DFT results

Formula & Space group & Case & Theory & Remark & Result \\
\hline
Cd7S4Se3 & R3 & As substituting for S (site 1 of 2), 1 in 8 & PBEsol & doubtful: the moment doesn't fit the electron count, so bands are partly filled on this k-mesh & net spin moment of the cell 0.703 μB; largest spin moment on one atom 0.116 μB \\
Sr$_4$TiCoO$_8$ & Cmmm, #65 & neutral native O interstitial, periodic cell with 28 atoms & PBEsol & doubtful & net spin moment of the cell 2 μB \\
SrCaNI & R3m & Bi substituting for Ca, 1 in 7 & r²SCAN & - & net spin moment of the cell 1 μB; largest spin moment on one atom 0.114 μB \\
ordered In$_{0.25}$Al$_{0.75}$P & R3m, #160 & neutral In on the P site (site 1 of 4), periodic cell with 32 atoms & HISS & doubtful & net spin moment of the cell 0.500 μB; largest spin moment on one atom 0.060 μB \\
GaAl$_3$PAs$_3$ & Pmm2, #25 & neutral As monovacancy (next to 4 Al), periodic cell with 32 atoms & r²SCAN & - & net spin moment of the cell 1 μB; largest spin moment on one atom 0.123 μB \\
YSc4AlN6 & Pm & neutral Sc vacancy (site 2 of 4), 24-atom cell & mTASK & doubtful: the moment doesn't fit the electron count, so bands are partly filled on this k-mesh & net spin moment of the cell 2.463 μB; largest spin moment on one atom 0.399 μB \\
GaAl5N5P & R3 & C substituting for N (site 2 of 3), 1 in 10 & PBEsol & doubtful: the moment doesn't fit the electron count, so bands are partly filled on this k-mesh & net spin moment of the cell 0.670 μB; largest spin moment on one atom 0.137 μB \\
LiCoC$_4$O$_4$ & P$\bar{4}$3m, #215 & B at the C position, B doping level: 6.25% & TASK & - & net spin moment of the cell 1.045 μB; largest spin moment on one atom 0.632 μB \\
α-PbO2-type stannic oxide & - & Ru at the Sn position, sublattice concentration 1/8 & PBEsol & - & net spin moment of the cell 2.031 μB \\
palmierite-type strontium orthovanadate & - & Zn at the vanadium position, sublattice concentration 1/4 & AM05+U & - & net spin moment of the cell 3.001 μB; largest spin moment on one atom 0.587 μB \\
gamma-tungstic oxide & - & Zr at the W position (site 2 of 2), sublattice concentration 1/8 & TASK & - & net spin moment of the cell 2 μB; largest spin moment on one atom 0.266 μB \\
Li2H6PtO6 & P-3 & Cd substituting for Li, 1 in 6 & rSCAN & - & net spin moment of the cell 1 μB; largest spin moment on one atom 0.206 μB \\
ZnIn$_2$VO$_6$ & P1, #1 & Se at the O position (site 3 of 6), sublattice concentration 1/18 & r²SCAN & - & net spin moment of the cell 3 μB; largest spin moment on one atom 0.821 μB \\
NbVO$_5$ & Pnma, #62 & Zr at the Nb position, sublattice concentration 1/4 & SCAN+rVV10 & doubtful & net spin moment of the cell 0.500 μB; largest spin moment on one atom 0.253 μB \\
thortveitite-type YDS & - & Li at the Si position, sublattice concentration 1/6 & r²SCAN & - & net spin moment of the cell 3 μB; largest spin moment on one atom 0.757 μB \\
CaSnO3 & R-3 & Sc substituting for Sn, 25% Sc & LDA & - & net spin moment of the cell 1 μB; largest spin moment on one atom 0.155 μB \\